[HSE06@PBE] InGa5N6 in P3m1, As replacing N (AsN) (site 1 of 6), 1 in 18: calculated maximum gap around the Fermi energy = 1.548 eV, calculated E_LUMO − E_HOMO = 1.548 eV
[r2SCAN] ordered Ge0.25Si0.75 in P2/m, B replacing Si (BSi) (next to 1 Ge and 3 Si), 1 in 24: calculated maximum gap around the Fermi energy = 0.592 eV, calculated E_LUMO − E_HOMO = 0.000 eV
[HSE06] ordered Cd0.5Zn0.5O in P3m1, neutral Cd on the Zn site (CdZn) (site 2 of 2), 32-atom cell: calculated maximum gap around the Fermi energy = 1.223 eV, calculated E_LUMO − E_HOMO = 1.223 eV
[PBEsol] InAlS3 in P63/mmc, neutral S vacancy (4-fold site), 30-atom cell: calculated maximum gap around the Fermi energy = 1.001 eV, calculated E_LUMO − E_HOMO = 1.001 eV
[HSE06@PBE] Ga3Al2PAs4 in Cm, neutral P-on-Al antisite (next to 1 As and 3 P), 30-atom cell: calculated maximum gap around the Fermi energy = 0.674 eV, calculated E_LUMO − E_HOMO = 0.674 eV
[r2SCAN+rVV10] ordered W0.5Mo0.5S0.25Te1.75 in Pm: calculated maximum gap around the Fermi energy = 0.758 eV, calculated E_LUMO − E_HOMO = 0.758 eV
[LDA] CaZrO3 in P3m1, under +2% of biaxial strain in the (0001) plane (on the ordered crystal's own axes): calculated maximum gap around the Fermi energy = 3.520 eV, calculated E_LUMO − E_HOMO = 3.520 eV
[RPBE] YSc4Al2N7 in Cm: calculated maximum gap around the Fermi energy = 0.536 eV, calculated E_LUMO − E_HOMO = 0.536 eV
[HSE06+D3(BJ)-ATM] InScGa2O6 in R3, Al replacing Sc (AlSc), 1 in 4: calculated maximum gap around the Fermi energy = 4.501 eV, calculated E_LUMO − E_HOMO = 4.501 eV
[PBE0] MgCdTe2 in R3m, neutral Te vacancy (next to 3 Cd and 1 Mg), 28-atom cell: calculated maximum gap around the Fermi energy = 2.972 eV, calculated E_LUMO − E_HOMO = 2.972 eV
[SCAN] beta-BaFe2S4 in I4/m, neutral Ba interstitial, 28-atom cell (remark: doubtful: the moment doesn't fit the electron count, so bands are partly filled on this k-mesh): calculated maximum gap around the Fermi energy = 0.816 eV, calculated E_LUMO − E_HOMO = 0.000 eV
[LAK] ordered MgSn0.5Si0.5N2 in C2, Ge replacing Si (GeSi), 1 in 4: calculated maximum gap around the Fermi energy = 2.949 eV, calculated E_LUMO − E_HOMO = 2.949 eV